1. orthorhombic ordered Cd0.25Zn0.75S0.5Te0.5 (space group No. 38), ordered variant in Ima2: PBE (remark: doubtful: it includes the strain energy of another functional's geometry) energy difference ΔE with respect to the Cmm2 ordered configuration 2.927 meV/atom
2. orthorhombic ZrGe2SiO8 (space group No. 44): SevenNet-l3i5+D3(BJ) (machine-learned potential) energy difference ΔE with respect to the Cmm2 ordered configuration -0.788 meV/atom
3. tetragonal Ti2Sn3O10 (titanium tin oxide) (space group No. 113): PBEsol (remark: doubtful: it includes the strain energy of another functional's geometry) energy difference ΔE with respect to the Cmm2 ordered configuration -9.126 meV/atom